Computed values

r²SCAN+rVV10 run on ScAl3(100)/Mg2Sn(111) stack (remark: this method failed a lab check: work of separation) finished: work of separation = 1.30 J/m²
r²SCAN+rVV10 run on Dy2O3(110)/ScAlO3(001) stack finished: work of separation = 2.03 J/m², shortest distance across = 2.00 Å, interface dipole = -1.51 eV
r²SCAN+rVV10 run on Fd-3m ScNi2(110) on Ia-3 In2O3(110) (remark: this method failed a lab check: work of separation) finished: work of separation = 3.37 J/m²
r²SCAN+rVV10 run on Rb2P3(011)/SrMg2As2(10-11) stack finished: work of separation = 0.43 J/m², shortest distance across = 2.55 Å, interface dipole = -1.16 eV
r²SCAN+rVV10 run on Pca21 Bi2MoO6(100) on P21/c La2Si2O7(011) finished: work of separation = 1.22 J/m², shortest distance across = 2.10 Å, interface dipole = 1.80 eV
r²SCAN+rVV10 run on WS2(0001)/LiI(111) stack finished: work of separation = 0.29 J/m², shortest distance across = 2.62 Å, interface dipole = -0.18 eV
r²SCAN+rVV10 run on Al(111)/BeAl2O4(100) (remark: this method failed a lab check: a work of adhesion's change between two substrates) finished: work of separation = 1.35 J/m², work of adhesion (at most twice the metal's surface energy) = 1.35 J/m², contact angle = 72 degrees
r²SCAN+rVV10 run on P212121 BaSiO3(001) on I41/amd NbBO4(110) finished: work of separation = 0.52 J/m², shortest distance across = 2.04 Å, interface dipole = -2.01 eV
r²SCAN+rVV10 run on GaF3(10-14)/LaSb5O12(10-14) stack finished: work of separation = 0.89 J/m², shortest distance across = 1.81 Å, interface dipole = 2.05 eV
r²SCAN+rVV10 run on PbSe(111)/Li2PdO2(001) stack finished: work of separation = 0.45 J/m², shortest distance across = 2.45 Å, interface dipole = 0.39 eV
r²SCAN+rVV10 run on CuGaSe2(110)/ZrSe3(001) stack finished: work of separation = 0.25 J/m², shortest distance across = 2.86 Å, interface dipole = -0.08 eV
r²SCAN+rVV10 run on Lu2O3(110)/MgTiO3(10-14) stack finished: work of separation = 1.74 J/m², shortest distance across = 1.86 Å, interface dipole = -1.61 eV
r²SCAN+rVV10 run on GaAs(110)/Ga2AsP(100) [zincblende (110)] stack finished: work of separation = 1.90 J/m², shortest distance across = 2.36 Å, interface dipole = -0.04 eV
r²SCAN+rVV10 run on Ti(10-11)/ZrRh3(100) stack finished: work of separation = 6.23 J/m², shortest distance across = 2.38 Å, contact potential = -0.69 eV
r²SCAN+rVV10 run on Ni3B(001)/SrMoO4(101) stack (remark: this method failed a lab check: work of separation) finished: work of separation = 1.11 J/m²
r²SCAN+rVV10 run on MoSi2(101)/PtSn(10-10) stack finished: work of separation = 2.25 J/m², shortest distance across = 2.44 Å, contact potential = 0.64 eV